* CsPuP₂S₇ (P2₁/c, no. 14): r2SCAN+rVV10 shifted to the HSE06 gap threshold energy for direct absorption of 1 per micrometer 3.20 eV, calculated optical absorption onset relative to E_g 0.03 eV, threshold energy for direct absorption of 10 per micrometer 5.09 eV, α at 589 nm (direct transitions only) 0.00 per μm, ideal solar conversion efficiency of a 0.5 micron thick PV cell without phonon-assisted absorption 1.9 %
* Li₄B₉S₉ (P1̄, no. 2): r2SCAN shifted to the HSE06 gap threshold energy for direct absorption of 1 per micrometer 3.83 eV, calculated optical absorption onset relative to E_g 0.17 eV, threshold energy for direct absorption of 10 per micrometer 4.48 eV, α at 589 nm (direct transitions only) 0.00 per μm, ideal solar conversion efficiency of a 0.5 micron thick PV cell without phonon-assisted absorption 0.3 %
* Sr2ScAlO5 (Ima2): r2SCAN shifted to the HSE06 gap threshold energy for direct absorption of 1 per micrometer 5.48 eV, calculated optical absorption onset relative to E_g 0.57 eV, threshold energy for direct absorption of 10 per micrometer 6.47 eV, α at 589 nm (direct transitions only) 0.00 per μm, ideal solar conversion efficiency of a 0.5 micron thick PV cell without phonon-assisted absorption 0.0 %
* beta-K2SO4-type rubidium tetrachlorocobaltate: r2SCAN+U+rVV10 shifted to the HSE06 gap threshold energy for direct absorption of 1 per micrometer 4.63 eV, calculated optical absorption onset relative to E_g 0.09 eV, threshold energy for direct absorption of 10 per micrometer 4.88 eV, α at 589 nm (direct transitions only) 0.00 per μm, ideal solar conversion efficiency of a 0.5 micron thick PV cell without phonon-assisted absorption 0.0 %
* RbLu(SO4)2 (P2/c): r2SCAN shifted to the HSE06 gap threshold energy for direct absorption of 1 per micrometer 8.36 eV, calculated optical absorption onset relative to E_g 0.39 eV, threshold energy for direct absorption of 10 per micrometer 8.44 eV, α at 589 nm (direct transitions only) 0.00 per μm, ideal solar conversion efficiency of a 0.5 micron thick PV cell without phonon-assisted absorption 0.0 %
* HgCrF₅ (C2/c, no. 15): r2SCAN+U shifted to the HSE06 gap threshold energy for direct absorption of 1 per micrometer 4.42 eV, calculated optical absorption onset relative to E_g 0.51 eV, threshold energy for direct absorption of 10 per micrometer 6.07 eV, α at 589 nm (direct transitions only) 0.00 per μm, ideal solar conversion efficiency of a 0.5 micron thick PV cell without phonon-assisted absorption 0.0 %
* Li2PdP4O12 (P-1): r2SCAN shifted to the HSE06 gap threshold energy for direct absorption of 1 per micrometer 4.16 eV, calculated optical absorption onset relative to E_g 0.06 eV, threshold energy for direct absorption of 10 per micrometer 5.47 eV, α at 589 nm (direct transitions only) 0.00 per μm, ideal solar conversion efficiency of a 0.5 micron thick PV cell without phonon-assisted absorption 0.0 %
* LaY₃Sc₄O₁₂ (Pm, no. 6): r2SCAN shifted to the HSE06 gap threshold energy for direct absorption of 1 per micrometer 6.25 eV, calculated optical absorption onset relative to E_g 0.11 eV, threshold energy for direct absorption of 10 per micrometer 6.54 eV, α at 589 nm (direct transitions only) 0.00 per μm, ideal solar conversion efficiency of a 0.5 micron thick PV cell without phonon-assisted absorption 0.0 %
* ordered LiMg₀.₅Zn₀.₅Cl₃ (R3, no. 146): r2SCAN shifted to the HSE06 gap threshold energy for direct absorption of 1 per micrometer 5.68 eV, calculated optical absorption onset relative to E_g 0.04 eV, threshold energy for direct absorption of 10 per micrometer 6.20 eV, α at 589 nm (direct transitions only) 0.00 per μm, ideal solar conversion efficiency of a 0.5 micron thick PV cell without phonon-assisted absorption 0.0 %
* C₂₂H₁₈Cl₂N₂Pd (P1̄, no. 2): r2SCAN+rVV10 shifted to the HSE06 gap threshold energy for direct absorption of 1 per micrometer 4.08 eV, calculated optical absorption onset relative to E_g 0.23 eV, threshold energy for direct absorption of 10 per micrometer 4.69 eV, α at 589 nm (direct transitions only) 0.00 per μm, ideal solar conversion efficiency of a 0.5 micron thick PV cell without phonon-assisted absorption 0.1 %
* Li₂MgGeBr₆ (R3, no. 146): r2SCAN+rVV10 shifted to the HSE06 gap threshold energy for direct absorption of 1 per micrometer 4.26 eV, calculated optical absorption onset relative to E_g 0.13 eV, threshold energy for direct absorption of 10 per micrometer 4.29 eV, α at 589 nm (direct transitions only) 0.00 per μm, ideal solar conversion efficiency of a 0.5 micron thick PV cell without phonon-assisted absorption 0.0 %
* NiSnF₆ (C2/m, no. 12): r2SCAN+U shifted to the HSE06 gap threshold energy for direct absorption of 1 per micrometer 6.09 eV, calculated optical absorption onset relative to E_g 0.72 eV, threshold energy for direct absorption of 10 per micrometer 6.70 eV, α at 589 nm (direct transitions only) 0.00 per μm, ideal solar conversion efficiency of a 0.5 micron thick PV cell without phonon-assisted absorption 0.0 %
* InBr3 (R-3): r2SCAN+rVV10 shifted to the HSE06 gap threshold energy for direct absorption of 1 per micrometer 3.89 eV, calculated optical absorption onset relative to E_g 0.09 eV, threshold energy for direct absorption of 10 per micrometer 4.22 eV, α at 589 nm (direct transitions only) 0.00 per μm, ideal solar conversion efficiency of a 0.5 micron thick PV cell without phonon-assisted absorption 0.1 %
* Rb₃Nd₂PmS₆ (C2/m, no. 12): r2SCAN+rVV10 shifted to the HSE06 gap (remark: 4f levels left out) threshold energy for direct absorption of 1 per micrometer 3.59 eV, calculated optical absorption onset relative to E_g 0.46 eV, threshold energy for direct absorption of 10 per micrometer 3.69 eV, α at 589 nm (direct transitions only) 0.00 per μm, ideal solar conversion efficiency of a 0.5 micron thick PV cell without phonon-assisted absorption 0.8 %
* La₂Si₃O₉ (C2/m, no. 12): r2SCAN shifted to the HSE06 gap threshold energy for direct absorption of 1 per micrometer 6.57 eV, calculated optical absorption onset relative to E_g 0.18 eV, threshold energy for direct absorption of 10 per micrometer 6.76 eV, α at 589 nm (direct transitions only) 0.00 per μm, ideal solar conversion efficiency of a 0.5 micron thick PV cell without phonon-assisted absorption 0.0 %
* Na₃InCr₂O₆ (C2/m, no. 12): r2SCAN+U shifted to the HSE06 gap threshold energy for direct absorption of 1 per micrometer 4.88 eV, calculated optical absorption onset relative to E_g 0.29 eV, threshold energy for direct absorption of 10 per micrometer 5.29 eV, α at 589 nm (direct transitions only) 0.00 per μm, ideal solar conversion efficiency of a 0.5 micron thick PV cell without phonon-assisted absorption 0.0 %